Q: What does r2SCAN+rVV10 give for amorphous Ta0.59Lu0.22Si0.19Ox (remark: a learned potential made the glass; this method failed its lab check; its conductivities tend to be low)?
A: The Allen–Feldman thermal conductivity κ_AF at 300 K is 0.615 W m-1 K-1 and the thermal diffusivity α at 300 K is 0.284 mm²/s.

Task: estimate the r2SCAN+rVV10 result for amorphous barium-titanium-oxygen (20 at.% Ba, 20 at.% Ti and 60 at.% O) (remark: a learned potential made the glass; this method failed its lab check; its conductivities tend to be low).
Answer: Allen–Feldman thermal conductivity κ_AF at 300 K 0.517 W m-1 K-1 and thermal diffusivity α at 300 K 0.264 mm²/s

Q: What does r2SCAN+rVV10 give for amorphous SiBH (atomic ratio Si:B:H = 27:36:37, density 2.069 g/cm³) (remark: a learned potential made the glass; this method failed its lab check; its conductivities tend to be low)?
A: The Allen–Feldman thermal conductivity κ_AF at 300 K is 0.536 W m-1 K-1 and the thermal diffusivity α at 300 K is 0.258 mm²/s.

Task: estimate the r2SCAN+rVV10 result for amorphous Sn0.63Ga0.27W0.1Ox (remark: a learned potential made the glass; this method failed its lab check; its conductivities tend to be low).
Answer: Allen–Feldman thermal conductivity κ_AF at 300 K 0.772 W m-1 K-1 and thermal diffusivity α at 300 K 0.319 mm²/s